{"formula": "ScAl3O6", "sg": "R3", "xc": "hybrid DFT (HSE06)", "calculated electronic band gap [eV]": 7.18}